## Si(100)-(2×1), with one H on each dimer atom, band of the N-C stretch of CH3 bonded to N (one mode per cell) at the reacting site after the step Si-H* + Hf(NEtMe)4 → Si-NEtMe* + HfH(NEtMe)3, 1.2 nm² cell
DFT (PBEsol) results
remark: the product may have lower forms
harmonic vibrational frequency: 1000 cm⁻¹

## clean Mo(110), band of the rock of CH3 bonded to Al (the lower in wavenumber of 2 such; one mode per cell) at the reacting site after the step AlHMe2 → AlMe2* + H*, cell covering 1.1 square nanometres
rev-vdW-DF2 results
remark: such values missed their lab check in r2SCAN+rVV10; the product may have lower forms
harmonic vibrational frequency: 603 cm⁻¹

## amorphous InGaZnO4 with 6.9 OH per nm², band of the C-N stretch of NH bonded to C and Si (mixed with the rock of CH3 bonded to C; Si-N stretch of NH bonded to C and Si; one mode per cell) at the reacting site before the step O-SiH2(NHtBu)* + H2O → O-SiH2(OH)* + tBuNH2 (earlier: SiH2(NHtBu)2 binds at O-H and loses NHtBu as tBuNH2), 1.2 nm² cell
rev-vdW-DF2 results
remark: such values missed their lab check in r2SCAN+rVV10; one small patch, and a learned potential made the glass
harmonic vibrational frequency: 977 cm⁻¹

## hydroxylated α-Al2O3(0001) surface with 15.3 bridging OH groups per nm², band of the O-H stretch of OH bonded to two Al (the higher in wavenumber of 2 such; 3 modes per cell) at the reacting site before the step O-H* + SiPh(OMe)3 → O-SiPh(OMe)2* + MeOH, cell covering 1.4 square nanometres
rev-vdW-DF2 results
remark: such values missed their lab check in r2SCAN+rVV10
intensity-weighted mean harmonic frequency: 3732 cm⁻¹

## wurtzite GaN (P63mc), P on N's site next to P on N's site, charge 0, Cs symmetry, local vibrational mode: the 2nd highest of 4, in a phonon gap
HSE06 at r²SCAN's lattice results
remark: its lab check passed, but had no case like this
harmonic frequency: 483 cm⁻¹

## amorphous SiO2 surface with 4.1 OH groups per nm², band of the Hf-N stretch of N bonded to two C and Hf (mixed with the rock of CH3 bonded to C; the higher in wavenumber of 2 such; one mode per cell) at the reacting site before the step O-H* + O-Hf(NEtMe)3* → (O)2Hf(NEtMe)2* + HNEtMe (earlier: Hf(NEtMe)4 binds at O-H and loses NEtMe as HNEtMe), cell covering 1.5 square nanometres
DFT (PBEsol) results
remark: such values missed their lab check in r2SCAN+rVV10; one small patch, and a learned potential made the glass
harmonic vibrational frequency: 570 cm⁻¹

## HfSiO4 (I41/amd, no. 141), (Si_Hf + V_Hf) complex, charge -4, C2 symmetry, local vibrational mode: the 2nd highest of 3 found about its light atoms, in a phonon gap
PBEsol at r²SCAN's lattice results
remark: its lab check passed, but had no case like this
harmonic frequency: 739 cm⁻¹

## bare Ru(0001), band of the Si-H stretch of SiH bonded to three Ru (one mode per cell) at the reacting site before the step SiH2* → SiH* + H* (earlier: SiH4 dissociates at its bond to H, then the fragment gives H to the face), 1.0 nm² cell
r²SCAN+rVV10 results
remark: such values missed their lab check in r2SCAN+rVV10; one H had left the Si atom beforehand, which the equation doesn't show
harmonic vibrational frequency: 2161 cm⁻¹
anharmonic wavenumber estimated from a Morse potential: 2080 cm⁻¹
harmonic frequency with H replaced by D: 1557 cm⁻¹

## aminated monoclinic HfO2(001) with 3.8 bridging NH2 and 3.8 bridging OH per nm², band of the N-H stretch of NH bonded to three Hf (one mode per cell) at the reacting site after the step N-H* + HfCl4 → N-HfCl3* + HCl, cell covering 1.1 square nanometres
r²SCAN+rVV10 results
remark: such values missed their lab check in r2SCAN+rVV10; the product may have lower forms
harmonic vibrational frequency: 3502 cm⁻¹
anharmonic wavenumber estimated from a Morse potential: 3344 cm⁻¹
harmonic frequency with H replaced by D: 2559 cm⁻¹

## hexagonal La2O3 (P-3m1, no. 164), (Al_La + Sr_La) complex, charge -1, C1 but nearly Cs symmetry, local vibrational mode: the 2nd highest of 4, mostly of atoms other than the defect's Al
r2SCAN meta-GGA results
remark: its lab check passed, but had no case like this
harmonic frequency: 664 cm⁻¹
¹⁸O-labelled mode wavenumber in the harmonic approximation (label replacing one ¹⁶O at 1.80 Å from the Al of the defect): 648 cm⁻¹

## p(2×2)-O on Ir(111) at a quarter monolayer in fcc hollows, band of the C-H stretch of CH2 bonded to two C (the 2nd highest in wavenumber of 3 such; one mode per cell) at the reacting site after the step Ru(EtCp)2 → C14H17Ru* + H* (Ru(EtCp)2 dissociates at a C-H bond of an ethyl's CH3), cell covering 1.0 square nanometres
rev-vdW-DF2 results
remark: such values missed their lab check in r2SCAN+rVV10; the product may have lower forms
harmonic vibrational frequency: 2739 cm⁻¹

## Ge(100)-2×1 saturated with one OH and one H per dimer (OH groups aligned on one side of the row), band of the Ge-O stretch of OH bonded to Ge (3 modes per cell) at the reacting site before the step O-H* + Hf(NEtMe)4 → O-Hf(NEtMe)3* + HNEtMe, cell covering 1.3 square nanometres
rev-vdW-DF2 results
intensity-weighted mean harmonic frequency: 612 cm⁻¹

## β-Si3N4(0001) with 6.0 NH2 and 6.0 NH per nm², band of the C-C stretch of CH3 bonded to C (mixed with the rock of CH3 bonded to C; bend of CH bonded to two C and Ru; one mode per cell) at the reacting site after the step N-H* + Ru(EtCp)(dmpd) → N-Ru(EtCp)* + Hdmpd (dmpd = 2,4-dimethylpentadienyl), 1.5 nm² cell
r²SCAN+rVV10 results
remark: such values missed their lab check in r2SCAN+rVV10; the product may have lower forms
harmonic vibrational frequency: 985 cm⁻¹
harmonic frequency with H replaced by D: 767 cm⁻¹

## Si0.5Ge0.5(100) with each dimer bearing OH at its Si end and H at its Ge end, on alternating sides from dimer to dimer along the row, band of the symmetric Hf-N stretch of N bonded to two C and Hf (mixed with the rock of CH3 bonded to N; symmetric N-C stretch of CH3 bonded to N; one mode per cell) at the reacting site after the step O-H* + Hf(NMe2)4 → O-Hf(NMe2)3* + HNMe2, cell covering 1.2 square nanometres
rev-vdW-DF2 results
remark: one random arrangement of the alloy; the product may have lower forms
harmonic vibrational frequency: 521 cm⁻¹

## molybdenite (MoS2) (P63/mmc, no. 194), (O_S + Ti_Mo) complex, 2H polytype, at the measured lattice, charge 0, Cs symmetry, local vibrational mode: the highest of 4
RPBE results
harmonic frequency: 538 cm⁻¹

## 4H-SiC, antisite C on the Si sublattice adjacent to vanadium at the Si position, 4H polytype, charge 0, C1 symmetry, local vibrational mode: the highest of 6, mostly of atoms other than the defect's C, in a phonon gap
RPBE at r²SCAN's lattice results
remark: its lab check passed, but had no case like this
harmonic mode frequency ω (96-site supercell, Brillouin zone sampled at one point): 718 cm⁻¹